Calculated properties

* α-Rh2O3, +3% biaxial strain parallel to (0001): r²SCAN+D3(BJ) lowest optical phonon at the zone centre (negative if imaginary) 199.9 cm⁻¹
* NaCl-type SrS, uniaxial strain ε = +1% along [001]: DFT-PBEsol lowest optical phonon at the zone centre (negative if imaginary) 166.4 cm⁻¹
* BaGeF6 (R-3m, no. 166): WC lowest optical phonon at the zone centre (negative if imaginary) 50.60 cm⁻¹
* MoPtSe4 (C2/m, no. 12): GFN1-xTB (tight binding) (remark: doubtful: it relaxed to a cell whose proportions differ from the given one's by over 8%) lowest optical phonon at the zone centre (negative if imaginary) -98.36 cm⁻¹
* Fe3CoPt4Ni4 (Pmm2, no. 25): PET-OMat-S (machine-learned potential) lowest optical phonon at the zone centre (negative if imaginary) 70.13 cm⁻¹
* Cu3Au-type PdAu3, uniaxial strain ε = -1.5% along [001]: DFT-PBEsol lowest optical phonon at the zone centre (negative if imaginary) 94.06 cm⁻¹
* Cr2Tl (I4/mmm): DFT-PBEsol lowest optical phonon at the zone centre (negative if imaginary) 125.5 cm⁻¹
* LiPSe2 (C2/m, no. 12): r²SCAN+D3(BJ) lowest optical phonon at the zone centre (negative if imaginary) 53.92 cm⁻¹
* Rb3BiSbCl9 (P3m1): PET-MAD-S 1.6 (machine-learned potential) lowest optical phonon at the zone centre (negative if imaginary) -39.84 cm⁻¹
* InAlSb2 (P-4m2), at 2 GPa: MACE-MPA-0+D3(BJ) (machine-learned potential) lowest optical phonon at the zone centre (negative if imaginary) 45.72 cm⁻¹
* anatase (TiO2), -3% (100) biaxial strain, out-of-plane dimension fixed: SevenNet-l3i5 (machine-learned potential) lowest optical phonon at the zone centre (negative if imaginary) 93.34 cm⁻¹
* rhombohedral Ni3S2, +3% biaxial strain parallel to (0001): DFT-PBE lowest optical phonon at the zone centre (negative if imaginary) 157.3 cm⁻¹